DFT results

Within PBEsol, a slab model of the (0001) surface of Co<sub>3</sub>Fe<sub>2</sub> (about 8 Å thick ({111} on the underlying cubic axes), with Pd for the outermost Co) is found to have a theoretical energy band gap of 0.00 eV.
W4S4TeSe3 [Cm] was studied in HSE06+D3(BJ), where its theoretical energy band gap equals 0.99 eV.
Within r2SCAN0, orthorhombic ordered Cd<sub>0.75</sub>Hg<sub>0.25</sub>S<sub>0.5</sub>Se<sub>0.25</sub>Te<sub>0.25</sub> [Amm2, No. 38] is found to have a theoretical energy band gap of 1.62 eV.
Within LDA, monoclinic ordered HfSe<sub>1.5</sub>Te<sub>0.5</sub> [Pm, No. 6] is found to have a theoretical energy band gap of 0.00 eV.
monoclinic ZrCu<sub>2</sub>S<sub>3</sub> [P2<sub>1</sub>/m, No. 11] was studied in HISS, where its theoretical energy band gap equals 1.80 eV.
the (010) orthorhombic CoZr<sub>4</sub> surface [Ibam, No. 72] (12.6 Å film) was studied in GAM, where its theoretical energy band gap equals 0.00 eV.
A slab model of the (110) surface of Cr<sub>2</sub>Mg<sub>2</sub>O<sub>7</sub> (about 15 Å thick (on the ordered crystal's own axes), with Se for the outermost O) was studied in HISS, where its theoretical energy band gap equals 1.50 eV.
An atomically thin sheet of monoclinic VMoS<sub>4</sub> [Cm, No. 8] (2 layers) was studied in HSE12, where its theoretical energy band gap equals 0.00 eV.
Within HISS+SOC, the (010) monoclinic HgCdBeTe<sub>3</sub> surface [Cm, No. 8] (10.9 Å film) is found to have a theoretical energy band gap of 2.19 eV.
tetragonal Nb<sub>2</sub>Ti<sub>2</sub>CN<sub>3</sub> [P4mm, No. 99] was studied in N12, where its theoretical energy band gap equals 0.00 eV.
monoclinic Ga<sub>2</sub>MnTiY<sub>2</sub>B [Cm, No. 8] was studied in r2SCAN, where its theoretical energy band gap equals 0.00 eV.
Within GW (G0W0 from r2SCAN), orthorhombic HfSiC<sub>2</sub> [Pmc2<sub>1</sub>, No. 26] is found to have a theoretical energy band gap of 0.71 eV.
Within HISS, the (101) tetragonal FePdOTe surface [P4/nmm, No. 129] (7.0 Å film) is found to have a theoretical energy band gap of 0.00 eV.
LuCuPbSe3 [Cmcm] was studied in HISS, where its theoretical energy band gap equals 2.21 eV.
the (010) monoclinic Ga<sub>2</sub>In<sub>2</sub>N<sub>3</sub>As surface [Cm, No. 8] (3.4 Å film) was studied in HSE06, where its theoretical energy band gap equals 2.67 eV.
Within PBEsol+DMFT, tetragonal Al<sub>3</sub>Ir<sub>2</sub>Mn [P4/mmm, No. 123] is found to have a theoretical energy band gap of 0.00 eV.